| Compound | Space group | Case | Functional | Remark | γ_surf [J m⁻²] |
|---|---|---|---|---|---|
| InAl2Sb3 | Imm2 | (010) surface, 20.0 Å film | LDA | doubtful: it includes the strain energy of another functional's geometry | 0.72 |
| HfB₁₂ (hafnium dodecaboride) | No. 225 | (001) surface plane, 11.0 Å slab | r²SCAN+rVV10 | doubtful: it includes the strain energy of another functional's geometry | 4.17 |
| MoRu₂(0001) surface | No. 194 | 6.5 Å slab | MACE-MPA-0 (machine-learned potential) | - | 2.05 |
| CuCd₂InSe₄(010) surface | No. 8 | 10.5 Å slab | PBEsol | - | 0.33 |
| half-Heusler TiIrAs(110) surface | - | 6.2 Å slab | r²SCAN+SOC | - | 1.91 |
| BaMnP₂Se₈(101̄0) surface | No. 147 | 10.5 Å slab | MACE-MPA-0 (machine-learned potential) | - | 0.03 |
| Ru2CoNi | P-6m2 | (11-20) surface, 5.2 Å film | r²SCAN | doubtful: it includes the strain energy of another functional's geometry | 2.80 |
| K₂CN₂ (potassium carbodiimide) | No. 12 | (100) surface plane, 10.9 Å slab | HISS | doubtful: it includes the strain energy of another functional's geometry | 0.49 |
| SnPtGe(110) surface | No. 216 | 8.8 Å slab | PET-MAD-S 1.6 (machine-learned potential) | - | 0.79 |
| InGa₃P₃As(112̄0) surface | No. 160 | 7.9 Å slab | HSE06 | - | 0.63 |
| α-vanadium(V) oxide(100) surface | No. 59 | 7.1 Å slab | r²SCAN | - | 0.52 |
| Ti4Mo | I4/m | (100) surface, 7.2 Å film | HSE06 | doubtful: it includes the strain energy of another functional's geometry | 2.51 |
| MnAl | P4/mmm | (101) surface, 12.8 Å film | PBEsol | - | 2.02 |
| Pb₂Cd₂S₃Te(010) surface | No. 8 | 4.1 Å slab | r²SCAN | doubtful: the cells may differ in a second way, such as a distortion that only some of them made, so their differences needn't come from the stated change | 0.19 |
| ε-dititanium nitride(001) surface | No. 136 | 7.5 Å slab | PET-OMat-S (machine-learned potential) | - | 2.55 |
| RaAg₂SnS₄(010) surface | No. 23 | 7.2 Å slab | HSE12s | doubtful: it includes the strain energy of another functional's geometry | 0.22 |
| Na2ZnPH | P21/m | (010) surface, 9.9 Å film | PET-MAD-S 1.6 (machine-learned potential) | - | 0.59 |
| Ca5ZnO6 | C2/m | (010) surface, 5.0 Å film | HSE06 | - | 1.64 |
| CaMg4Pd2 | P42/mnm | (001) surface, 8.8 Å film | PBEsol | - | 0.98 |
| TiNbAlN | P-6m2 | (11-20) surface, 6.0 Å film | HSE06 | doubtful: it includes the strain energy of another functional's geometry | 2.30 |
| Mo₂Ru₅(101̄1) surface | No. 166 | 9.3 Å slab | optB88-vdW | doubtful: it includes the strain energy of another functional's geometry | 2.79 |
| SrTiIr(100) surface | No. 129 | 10.7 Å slab | r²SCAN | - | 1.20 |
| PdAsO₄(110) surface | No. 109 | 4.6 Å slab | LDA | doubtful: it includes the strain energy of another functional's geometry | 0.98 |
| Co₆GaAl₅(010) surface | No. 65 | 6.0 Å slab | MACE-MPA-0 (machine-learned potential) | - | 2.08 |